First-principles data

a shorted capacitor of polar (Pca21) Hf0.5Zr0.5O2 (001) on Ti-ended TiN(111) and under Au(111) (8 cation planes thick, ordered alloy, rock-salt TiN and fcc Au strained to fit the film, abrupt single-domain model, polarization counted from cubic fluorite, polarized toward the top interface, at the interface that the polarization points away from) was studied in r²SCAN+rVV10 (remark: not checked against measurements; an electrode reconstructed), where its interfacial O–Ti contact density (O in the film, Ti in the electrode) equals 22.7 per nm², its minimum O(film)–Ti(electrode) interatomic distance d_min equals 2.06 Å, its average O(film)–Ti(electrode) contact distance equals 2.14 Å, its interfacial Zr–Ti contact density (Zr in the film, Ti in the electrode) equals 12.6 per nm², its minimum Zr(film)–Ti(electrode) interatomic distance d_min equals 2.98 Å and its average Zr(film)–Ti(electrode) contact distance equals 3.46 Å.